Calculated properties

According to DFT-PBE, a neutral vacant gallium site (Va(Ga)) in β-GaN (N-rich limit, 32-atom supercell) has a defect formation energy of 6.00 eV. At the PET-OMat-S (machine-learned potential) level, a neutral vacant sulfur site (Va(S)) in MnS (R-3m, rhombohedral) (Mn-rich limit, 28-atom supercell) (remark: doubtful) shows a defect formation energy of 1.61 eV. According to BLYP, a neutral vacant nickel site (Va(Ni)) in Ni2CuZn (Fm-3m, cubic) (32-atom host supercell, chemical potentials taken from the elemental phases) (remark: doubtful: it includes the strain energy of another functional's geometry) has a defect formation energy of 0.33 eV. At the PBE+D3 level, a neutral vacant indium site (Va(In)) (site 2 of 4) in In2AlN3 (P3m1, trigonal) (36-atom host supercell, chemical potentials taken from the elemental phases) (remark: doubtful: it includes the strain energy of another functional's geometry) shows a defect formation energy of 6.21 eV. At the DFT-PBE level, a neutral O vacancy (4-fold site) in Zr3TiO8 (I-42m) (24-atom cell, from the pure elements) shows a defect formation energy of 5.49 eV. At the DFT (r2SCAN) level, a neutral F vacancy in CaF2 (Fm-3m) (24-atom cell, Ca-rich) shows a defect formation energy of 0.67 eV. According to MACE-MPA-0 (machine-learned potential), a neutral vacant cadmium site (Va(Cd)) (site 1 of 4) in Cd4S3Se (P3m1, trigonal) (32-atom host supercell, chemical potentials taken from the elemental phases) has a defect formation energy of 2.69 eV. According to DFT-PBE, a neutral vacant nitrogen site (Va(N)) (next to 4 Al) in GaAl2N3 (Cmc21, orthorhombic) (24-atom host supercell, chemical potentials taken from the elemental phases) has a defect formation energy of 5.60 eV. According to r²SCAN+SOC, a neutral Hf-on-Ti antisite (site 1 of 2) in HfZrTi4N6 (C2/m) (24-atom cell, from the pure elements) (remark: doubtful: it includes the strain energy of another functional's geometry) has a defect formation energy of 0.16 eV. At the DFT-PBE level, a neutral vacant chlorine site (Va(Cl)) in vacancy-ordered double perovskite Cs2SnCl6 (Fm-3m, cubic) (36-atom host supercell, chemical potentials taken from the elemental phases) shows a defect formation energy of 2.04 eV. According to DFT-PBEsol, a neutral vacant oxygen site (Va(O)) (next to 4 Zn) in MgZn2O3 (I-4m2, tetragonal) (referenced to the elemental phases, 30 atoms per supercell, biaxial ε_∥ = -2.4% in (001)) has a defect formation energy of 3.69 eV. According to DFT (r2SCAN), a neutral vacant molybdenum site (Va(Mo)) in β-MoSi2 (P6222, hexagonal) (Si-rich limit, 27-atom supercell) has a defect formation energy of 1.96 eV. According to DFT (LDA), a neutral vacant silicon site (Va(Si)) (site 3 of 3) in NbSi3C4 (P3m1, trigonal) (32-atom host supercell, chemical potentials taken from the elemental phases) (remark: doubtful: it includes the strain energy of another functional's geometry) has a defect formation energy of 6.37 eV. At the SevenNet-0 (machine-learned potential) level, a neutral vacant oxygen site (Va(O)) (next to 2 Nb and 1 Ti) in TiNbO4 (Cmmm, orthorhombic) (24-atom host supercell, chemical potentials taken from the elemental phases) shows a defect formation energy of 4.77 eV. According to SevenNet-0 (machine-learned potential), a neutral silicon interstitial (Si(i)) in SnSi2Ge3 (I-4m2, tetragonal) (54-atom host supercell, chemical potentials taken from the elemental phases) has a defect formation energy of 1.86 eV. At the DFT-PBE level, neutral interstitial boron (B(i)) in ZrTi3N4 (Cmmm, orthorhombic) (32-atom host supercell, chemical potentials taken from the elemental phases) shows a defect formation energy of 4.11 eV. According to DFT-PBEsol, a neutral vacant aluminum site (Va(Al)) (site 1 of 2) in Al4Zr2C5 (R-3m, rhombohedral) (44-atom host supercell, chemical potentials taken from the elemental phases) has a defect formation energy of 5.76 eV. According to MACE-MPA-0 (machine-learned potential), a neutral vacant oxygen site (Va(O)) (site 2 of 3) in PdNb2O3S3 (Cm, monoclinic) (27-atom host supercell, chemical potentials taken from the elemental phases) (remark: doubtful: it includes the strain energy of another functional's geometry) has a defect formation energy of 2.08 eV. At the PET-OMat-S (machine-learned potential) level, a neutral gold-on-platinum antisite (Au(Pt)) (next to 12 Pt) in Pt7Au (Fm-3m, cubic) (Au-rich limit, 32-atom supercell) shows a defect formation energy of 0.30 eV. At the DFT-PBEsol level, a neutral vacant nickel site (Va(Ni)) in NiCO3 (R-3c, rhombohedral) (40-atom host supercell, chemical potentials taken from the elemental phases) (remark: doubtful) shows a defect formation energy of 2.10 eV. According to PET-MAD-S 1.6 (machine-learned potential), a neutral tungsten-on-niobium antisite (W(Nb)) in NbWS2Se2 (P-6m2, hexagonal) (24-atom host supercell, chemical potentials taken from the elemental phases) (remark: doubtful: it includes the strain energy of another functional's geometry) has a defect formation energy of 0.74 eV. At the DFT-PBEsol level, a neutral vacant nitrogen site (Va(N)) in Si2N2O (Cmc21, orthorhombic) (30-atom host supercell, chemical potentials taken from the elemental phases) shows a defect formation energy of 5.61 eV. At the PET-OMAD-S (machine-learned potential) level, a neutral Al vacancy in Zr2AlN (P63/mmc) (32-atom cell, from the pure elements) shows a defect formation energy of 2.69 eV. At the DFT-PBEsol level, a neutral vanadium-on-silicon antisite (next to 1 Co and 3 Ni) in V2CoNiSi2 (R3m, rhombohedral) (24-atom host supercell, chemical potentials taken from the elemental phases) shows a defect formation energy of 2.56 eV. According to DFT-PBEsol, a neutral vacant nitrogen site (Va(N)) (next to 4 Al and 2 Sc) in ScAlN2 (C2/m, monoclinic) (32-atom host supercell, chemical potentials taken from the elemental phases) has a defect formation energy of 3.58 eV. According to DFT (LDA), a neutral vacant titanium site (Va(Ti)) in HfTiO4 (P21/m, monoclinic) (24-atom host supercell, chemical potentials taken from the elemental phases) (remark: doubtful: it includes the strain energy of another functional's geometry) has a defect formation energy of 14.87 eV. At the rev-vdW-DF2 level, a neutral Pt-on-S antisite (site 4 of 4) in SnPtS4 (P3m1) (24-atom cell, from the pure elements) shows a defect formation energy of 1.74 eV. According to DFT-PBE, a neutral vacant phosphorus site (Va(P)) in InAlP2 (P-4m2, tetragonal) (32-atom host supercell, chemical potentials taken from the elemental phases) (remark: doubtful: it includes the strain energy of another functional's geometry) has a defect formation energy of 3.08 eV. According to DFT (r2SCAN), a neutral N interstitial in Cd2Al3CrS8 (R-3m) (28-atom cell, from the pure elements) has a defect formation energy of 2.75 eV. At the PET-OMAD-S (machine-learned potential) level, a neutral vacant silicon site (Va(Si)) (site 4 of 4) in TaSiC2 (P3m1, trigonal) (48-atom host supercell, chemical potentials taken from the elemental phases) shows a defect formation energy of 7.25 eV. According to r²SCAN+rVV10, a neutral vacant selenium site (Va(Se)) (6-fold site) in rhombohedral Sb2Se3 (Se-rich limit, 35-atom supercell) (remark: doubtful: it includes the strain energy of another functional's geometry) has a defect formation energy of 1.83 eV. At the DFT-PBE level, a neutral selenium-on-silicon antisite (Se(Si)) in CuAlSiSe4 (I-4, tetragonal) (35-atom host supercell, chemical potentials taken from the elemental phases) shows a defect formation energy of 2.39 eV.